Simulation summary

Formula & Space group & System & Theory & Remark & Result \\
\hline
tetragonal SrAu2Se2 & No. 141 & at T = 300 K & r2SCAN+rVV10 & - & phonon frequency below which 50% of the heat is carried for a grain size of 100 nm 64 cm^-1; phonon frequency below which 90% of the heat is carried for a grain size of 100 nm 129 cm^-1 \\
YNi6Si4 & P-6m2 & - & r²SCAN & - & SC transition temperature (mu star = 0.10) 0.00 K; SC transition temperature (mu star = 0.16) 0.00 K \\
tetragonal Cd2OTe & No. 122 & - & r²SCAN & - & ΔEf -0.79 eV atom⁻¹ \\
monoclinic Ca2N2F & No. 15 & - & r²SCAN & - & average frequency weighted by the Ca partial VDOS 221 cm^-1; average frequency weighted by the N partial VDOS 497 cm^-1; average frequency weighted by the F partial VDOS 228 cm^-1 \\
Fe(H2PO4)2·2H2O & P21/c & - & r2SCAN+U+rVV10 & - & vibrational free energy F_vib at T = 50 K 173 meV atom⁻¹; vibrational free energy F_vib at T = 100 K 171 meV atom⁻¹; vibrational free energy F_vib at T = 200 K 165 meV atom⁻¹; vibrational free energy F_vib at T = 298 K 155 meV atom⁻¹; vibrational free energy F_vib at T = 600 K 98 meV atom⁻¹; vibrational free energy F_vib at T = 1000 K -19 meV atom⁻¹ \\
tetragonal BaU2O7 & No. 141 & - & r²SCAN & has imaginary modes & most imaginary phonon frequency -18 cm^-1; largest phonon frequency in the Brillouin zone 812 cm^-1; maximum ωLO(Γ) 812 cm^-1 \\
hexagonal Mg3MnH7 & No. 194 & - & r²SCAN & - & ΔEf -0.28 eV atom⁻¹ \\
monoclinic CuPdTeO6 & No. 15 & - & r²SCAN & - & percentage lattice strain Δa/a at 1% volume dilatation 0.32; Δb/b (%) per 1% ΔV/V 0.04; percent change in lattice parameter c per 1% change in volume 0.73 \\
monoclinic YBiO4 & No. 13 & at T = 600 K & r²SCAN & - & median mean free path of heat-carrying phonons 4.4 nm; median vg (heat carriers) 2.5 km/s; thermal-conductivity-weighted median phonon lifetime 1.9 ps \\
Cd2As3I & C2/c & - & r2SCAN+rVV10 & - & largest phonon frequency in the Brillouin zone 270 cm^-1; first moment of the normalized phonon density of states 131 cm^-1; Debye temperature from the mean phonon frequency 251 K; widest gap in the phonon density of states 21 cm^-1; zero-point energy correction 24.3 meV atom⁻¹; constant-volume specific heat capacity at 298 K 0.248 J g⁻¹ K⁻¹ \\
orthorhombic Pb2Sb2O7 & No. 46 & at T = 600 K & r²SCAN & - & frequency at 50% cumulative lattice thermal conductivity 90 cm^-1; frequency at 90% cumulative lattice thermal conductivity 547 cm^-1 \\
tetragonal Mg14CdZnO16 & No. 123 & - & r²SCAN & - & dimensionless Fröhlich coupling strength for electrons 1.74; electron polaron binding energy Ep 145 meV; m*_pol (electron) 0.49 mₑ; valence-band Fröhlich constant 4.02; polaron binding energy for holes 347 meV; mean energy of the longitudinal polar phonons 81 meV \\